DFT results

r2SCAN+D3(BJ) run on PtSn2S5Se (Cm), two-dimensional (2D) nanosheet, 1 layer finished: calculated smallest valence-to-conduction band gap at the same k-point = 2.107 eV
HSE06 run on BiY2SbO8 (010) (Cmmm), 3.6 Å film finished: calculated smallest valence-to-conduction band gap at the same k-point = 2.001 eV
PBEsol+D3(BJ) run on SrCaNI (R-3m), (11-20) surface, 3.9 Å film finished: calculated smallest valence-to-conduction band gap at the same k-point = 1.742 eV
HSE06 run on Sn2BaRb2Se4 (010) (C2/m), 8.5 Å film finished: calculated smallest valence-to-conduction band gap at the same k-point = 1.915 eV
HISS run on SrLi4As2 (11-20) (R-3m), 8.7 Å film finished: calculated smallest valence-to-conduction band gap at the same k-point = 1.922 eV
HSE06 run on InAl2BAs4 (R3m) finished: calculated smallest valence-to-conduction band gap at the same k-point = 0.157 eV
GAM run on GaInNSb (100) (Pmn2_1), 9.6 Å film finished: calculated smallest valence-to-conduction band gap at the same k-point = 0.566 eV
HSE06@PBE run on orthorhombic Sb2Se3 (Pnma), sheet, 1 layer finished: calculated smallest valence-to-conduction band gap at the same k-point = 1.304 eV; vs expt.: bulk Sb2Se3 (Pnma): smallest direct gap 1.22 eV
GW (G0W0 from r2SCAN) run on HgTeCl (P-1), two-dimensional (2D) nanosheet, 1 layer finished: calculated smallest valence-to-conduction band gap at the same k-point = 3.043 eV
HSE06 run on Bi3SbS6, (110)-oriented slab, about 8 Å thick (on the ordered crystal's own axes), with O for the outermost S finished: calculated smallest valence-to-conduction band gap at the same k-point = 1.784 eV
HSE06 run on ordered Hg0.5Zn0.5S0.5Se0.5 (010) (Pm), 6.0 Å film finished: calculated smallest valence-to-conduction band gap at the same k-point = 2.533 eV
optPBE-vdW run on K2CsCl3 (010) (Immm), 9.8 Å film finished: calculated smallest valence-to-conduction band gap at the same k-point = 4.414 eV
HSE06 run on AlHg2AgS4 (100) (I-42m), 8.6 Å film finished: calculated smallest valence-to-conduction band gap at the same k-point = 2.581 eV
HSE06 run on ordered Mg0.5Zn0.5S (010) (Pmc2_1), 20.3 Å film finished: calculated smallest valence-to-conduction band gap at the same k-point = 3.795 eV
HISS+SOC run on Na2HOBr (P2_1/m) finished: calculated smallest valence-to-conduction band gap at the same k-point = 5.327 eV, mh* (harmonic average over directions) = 0.933 mₑ
BEEF-vdW run on Cu2SiSeTe2 (010) (Cmc2_1), 10.5 Å film (remark: doubtful: the gap is so narrow that the bands may be crossed or inverted) finished: calculated smallest valence-to-conduction band gap at the same k-point = 0.123 eV